| Crystal | Space group | System | Method | Result |
|---|---|---|---|---|
| FeCoGeSi | P21 | +1% isotropic strain within the (001) plane | PBE | maximum first-shell Si–neighbour separation r_max 2.877 Å; lattice strain Δd/d0 of the (001) planes -0.814 % |
| CoPdNi2Si8 | Cm | P = 1.5 GPa | r2SCAN | maximum first-shell Si–neighbour separation r_max 2.936 Å; relative volume change -0.886 % |
| Ta2VSi6 | C222 | +3% isotropic strain within the (001) plane | PBE | maximum first-shell Si–neighbour separation r_max 2.958 Å; lattice strain Δd/d0 of the (001) planes -0.992 % |
| CoNiSi4 | C2/m | -3% isotropic strain within the (010) plane | PBE | maximum first-shell Si–neighbour separation r_max 2.692 Å; lattice strain Δd/d0 of the (010) planes 2.281 % |
| NbTi2Si6 | C222 | - | PBE | maximum first-shell Si–neighbour separation r_max 3.306 Å |
| SnGe2SiO8 | Cmmm | -0.5% uniaxial strain along [100] | PBEsol | maximum first-shell Si–neighbour separation r_max 1.882 Å; mean lateral strain ε_lat 0.064 % |
| ordered NiGe0.5Si0.5 | P21 | +2% isotropic strain within the (001) plane | PBEsol | maximum first-shell Si–neighbour separation r_max 2.901 Å; lattice strain Δd/d0 of the (001) planes -2.706 % |
| Pd3Ni5Si8 | Cm | ε_[001] = +3%, uniaxial | PBE | maximum first-shell Si–neighbour separation r_max 2.764 Å; mean lateral strain ε_lat -1.180 % |
| VMo3Ge4Si4 | Imm2 | +1.2% isotropic strain within the (001) plane | PBE | maximum first-shell Si–neighbour separation r_max 2.761 Å; lattice strain Δd/d0 of the (001) planes -0.511 % |
| NbWMoSi6 | Fmm2 | +0.8% isotropic strain within the (001) plane | PBEsol | maximum first-shell Si–neighbour separation r_max 2.673 Å; lattice strain Δd/d0 of the (001) planes -0.268 % |
| RuCoNi2Si8 | Cmmm | +0.75% isotropic strain within the (001) plane | PBE | maximum first-shell Si–neighbour separation r_max 2.977 Å; lattice strain Δd/d0 of the (001) planes -0.796 % |
| ordered Zr0.25Hf0.75Si | Pmm2 | P = 3 GPa | PBE | maximum first-shell Si–neighbour separation r_max 3.088 Å; relative volume change -3.071 % |
| ordered Zr0.5Ti0.5Si | Pmn21 | -1% isotropic strain within the (001) plane | PBE | maximum first-shell Si–neighbour separation r_max 2.940 Å; lattice strain Δd/d0 of the (001) planes 0.521 % |
| ordered Si0.5Ge0.5 | Ama2 | - | PBE | maximum first-shell Si–neighbour separation r_max 2.453 Å |
| silicon (Si) | C2/m | ε_[100] = +1.2%, uniaxial | PBEsol | maximum first-shell Si–neighbour separation r_max 2.417 Å; mean lateral strain ε_lat -0.263 % |
| Si3C2Ge | Imm2 | - | r2SCAN | maximum first-shell Si–neighbour separation r_max 1.943 Å |